Computed values

| Compound | Symmetry | Method | Remark | ΔHf [eV/atom] |
|---|---|---|---|---|
| YRh2Sn | P63/mmc | r²SCAN+D3(BJ) | - | -0.81 |
| orthorhombic Nb2Ru2CN | Imma | PET-OMat-S (machine-learned potential) | - | -0.40 |
| Cu2Ag2TiTe4 | C2 | DFT (r2SCAN) | - | -0.35 |
| monoclinic HfZr3N4 | C2/m | optB88-vdW | doubtful: it includes the strain energy of another functional's geometry | -2.01 |
| monoclinic Y4CTe2 | C2/m | hybrid DFT (HSE06) | doubtful: it includes the strain energy of another functional's geometry | -1.08 |
| rhombohedral Sc6BiO12 | R-3 | MACE-MPA-0 (machine-learned potential) | - | -3.07 |
| orthorhombic ZrIr | Cmcm | vdW-DF3-opt2 | doubtful: it includes the strain energy of another functional's geometry | -0.90 |
| trigonal In2Ga4As3Sb3 | P31m | DFT (r2SCAN) | - | -0.31 |